First-principles data

[r²SCAN with HSE06 band edges] BaGe2 (Pnma), P replacing Ge, site 4c at 0.2 0.25 0.46 (remark: further charges may be stable): (+/−) transition level above the valence band = 0.90 eV, (+/−) transition level below the conduction band = 0.09 eV
[HSE06] clinopyroxene CaGe2O6Zn, vacant Ca site (remark: further charges may be stable): (2+/0) transition level above the valence band = 0.60 eV, (2+/0) transition level below the conduction band = 3.90 eV, acceptor ionization energy (0/−) = 0.81 eV, (0/−) acceptor level below the conduction band = 3.69 eV, (−/2−) double acceptor level above the valence band = 1.12 eV, (−/2−) double acceptor level below the conduction band = 3.38 eV
[HSE06] CdMgSe2 (P3m1), vacant Mg site: (2+/0) transition level above the valence band = 0.79 eV, (2+/0) transition level below the conduction band = 1.57 eV, acceptor ionization energy (0/−) = 0.81 eV, (0/−) acceptor level below the conduction band = 1.55 eV, (−/2−) double acceptor level above the valence band = 0.90 eV, (−/2−) double acceptor level below the conduction band = 1.46 eV
[HSE06] F6PtZn (R-3), vacant F site: (+/0) donor level above the valence band = 1.07 eV, donor ionization energy (+/0) = 3.29 eV, acceptor ionization energy (0/−) = 3.45 eV, (0/−) acceptor level below the conduction band = 0.91 eV
[r2SCAN] wurtzite AlN (P63mc), Zr on Al's site next to interstitial H: (2+/0) transition level above the valence band = 1.80 eV, acceptor ionization energy (0/−) = 4.59 eV
[HSE06] corundum (Al2O3), complex of C replacing O and Cu at an interstitial site (remark: C_O–Cu_i(+5) can rearrange into a lower defect; C_O–Cu_i(+5) may not be converged; C_O–Cu_i(+4) may not be converged; the host may rearrange around C_O–Cu_i(+5); a level of C_O–Cu_i may be missing): (5+/4+) transition level above the valence band = 1.14 eV, (5+/4+) transition level below the conduction band = 6.96 eV
[HSE06] ZB AsGa, complex of O replacing As and Se replacing As (remark: the host may rearrange around O_As–Se_As(0)): (2+/0) transition level above the valence band = 0.47 eV, (2+/0) transition level below the conduction band = 0.88 eV
[r²SCAN with HSE06 band edges] InMg2N4P (Pmn2_1), N self-interstitial: (2+/+) double donor level above the valence band = 0.54 eV, (2+/+) double donor level below the conduction band = 2.68 eV, (+/0) donor level above the valence band = 1.12 eV, donor ionization energy (+/0) = 2.09 eV, acceptor ionization energy (0/−) = 2.47 eV, (0/−) acceptor level below the conduction band = 0.75 eV
[HSE06] orthorhombic BeN2Si (Pna2_1), C replacing N, site 4a at 0.08 0.62 0.37: (+/0) donor level above the valence band = 0.67 eV, donor ionization energy (+/0) = 5.83 eV, acceptor ionization energy (0/−) = 2.04 eV, (0/−) acceptor level below the conduction band = 4.47 eV
[r2SCAN] cubic AlAs, complex of O replacing As and a vacant As site (remark: the host may rearrange around O_As–v_As(-1); O_As–v_As(-2) can rearrange into a lower defect; O_As–v_As can rearrange into a lower defect; at or just beyond a band edge in HSE06): (−/2−) double acceptor level above the valence band = 2.03 eV
[r²SCAN with HSE06 band edges] CN4Si2 (Aea2), Ta at an interstitial site (remark: further charges may be stable): acceptor ionization energy (0/−) = 3.02 eV, (0/−) acceptor level below the conduction band = 2.75 eV, (−/3−) transition level above the valence band = 5.41 eV, (−/3−) transition level below the conduction band = 0.36 eV
[PBE0] monoclinic O2Zr (P2_1/c), complex of Ga replacing Zr and Hf replacing Zr (remark: the host may rearrange around Ga_Zr–Hf_Zr(+1); the host may rearrange around Ga_Zr–Hf_Zr(+2)): (2+/+) double donor level above the valence band = 0.64 eV